DFT results

Compound	Case	Method	Remark	Bare-surface work function Φ0 [eV]
bare Ir(111) surface	ordered monolayer of the amine C12H27N (R-NH2 → RNH2*, R = dodecyl), coverage 4.49 molecules nm⁻², 2 per surface cell	BEEF-vdW on rev-vdW-DF2 geometries	not checked against measurements	5.72